Computed values

At the BEEF-vdW on rev-vdW-DF2 geometries level, an ordered monolayer of the carboxylic acid C13H26O2 (R-COOH → RCOO* + ½ H2, R = dodecyl) on unmodified tantalum (110) (surface density 5.21 molecules per nm², 2 in each cell) (remark: not checked against measurements; a carboxylate has bent over, and binds through its carbon too) shows a reaction energy per molecule (from the uncoated surface and the gas, negative if favourable) of -3.45 eV.